First-principles data

- adsorbed O atom on O-precovered Ru(0001), precoverage 5.0 × 10¹⁴ cm⁻², 1.59 nm² cell: rev-vdW-DF2 minimum bond length from adsorbed-species oxygen to surface ruthenium 1.98 Å